Calculations on La9CSb5O4 [#85] with r2SCAN+rVV10 yield a states at the Fermi level per eV per atom of its element (La 5d) of 0.091, a states at the Fermi level per eV per atom of its element (La 4f) of 0.020, a states at the Fermi level per eV per atom of its element (C 2p) of 0.47, a states at the Fermi level per eV per atom of its element (Sb 5s) of 0.001, a states at the Fermi level per eV per atom of its element (Sb 5p) of 0.082 and a states at the Fermi level per eV per atom of its element (O 2p) of 0.012.
Calculations on La3AgAl2 [#123] with DFT-r2SCAN yield a shear modulus of 25.6 GPa, a Young's modulus of 65.6 GPa, a Poisson ratio of 0.28, a density of 5.79 g/cm³, a hydrostatic bulk modulus of 50.0 GPa and a universal anisotropy index of 1.4.
With r2SCAN+rVV10, we obtain for Tl2MgNpS4 [#10] a nearest neighbours (Mg–S) of 2.65 Å, a nearest neighbours (Np–S) of 2.65 Å and a nearest neighbours (Tl–S) of 3.18 Å.
With DFT-r2SCAN, we obtain for CsRb3Cr2O8 [#164] a field gradient Vzz (Cs) of -19.8 ×10²¹ V/m², a field gradient's asymmetry (Cs) of 0.00, a quadrupole coupling size (Cs) of 1.64 MHz, a highest NQR line (Cs) of 0.351 MHz, a field gradient Vzz (Cr) of -0.50 ×10²¹ V/m² and a field gradient's asymmetry (Cr) of 0.00.
Calculations on Sr2Rh3PdSb4 [#115] with DFT-r2SCAN yield a resistivity times mean free path along worst axis of 39.2 ×10⁻¹⁶ Ω m².
With DFT-HSE06, we obtain for K5Hg3F12 [P-62m] a calculated gap of one spin of 4.70 eV.
Calculations on NaFeN [#14] with r2SCAN shifted to the HSE06 gap yield a refractive index at long wavelengths of 2.63, an electronic permittivity of 6.92, a refractive index at 589 nm of 3.06, a birefringence at long wavelengths of 0.746, a birefringence at 589 nm of 1.100 and an onset of direct absorption at 1 per μm of 2.48 eV.
Calculations on FeV2O6 [P21/c] with r2SCAN+U yield a hole mass (along b) of 18 m_e and a hole mass (at 3° from c) of 24 m_e.
Calculations on FePTe [P21/c] with r2SCAN+SOC yield a valence spin splitting of 0.00 meV, a valence spin splitting coefficient α of 0.00 eV Å, a conduction spin splitting of 0.00 meV and a conduction spin splitting coefficient α of 0.00 eV Å.
With DFT-r2SCAN, we obtain for Ba5Mo2N7 [P-1] an elastic constant (C24) of -0.5 GPa, an elastic constant (C25) of 6.6 GPa, an elastic constant (C26) of -6.1 GPa, an elastic constant (C34) of 7.2 GPa, an elastic constant (C35) of 5.7 GPa and an elastic constant (C36) of -2.1 GPa.
Calculations on Fr2PS5 [#2] with r2SCAN+rVV10 yield a volume of 31.7 Å³ per atom.
Calculations on Ac2AsH2Cl [#164] with DFT-r2SCAN yield an electron mass (in the ab plane) of 0.40 m_e and an electron mass (along c) of 0.41 m_e.
With DFT-r2SCAN, we obtain for TiNi2Rh [#123] a site moments (Ti) of -0.16 μB, a site moments (Ni) of 0.42 μB and a site moments (Rh) of 0.19 μB.
With r2SCAN+U, we obtain for Sr2Co(OH)6 [#14] an elastic constant (C46) of 0.5 GPa.
Calculations on Mg2CuAuAs2 [#6] with DFT-r2SCAN yield a mean Bader charge (Mg) of 1.64 e, a mean Bader charge (Cu) of -0.44 e, a mean Bader charge (Au) of -1.14 e and a mean Bader charge (As) of -0.85 e.
With DFT-r2SCAN, we obtain for Ba3LaAg4 [#6] an elastic constant (C44) of 12.5 GPa, an elastic constant (C55) of 11.3 GPa, an elastic constant (C66) of 13.9 GPa, an elastic constant (C15) of 0.8 GPa, an elastic constant (C25) of 1.5 GPa and an elastic constant (C35) of 0.3 GPa.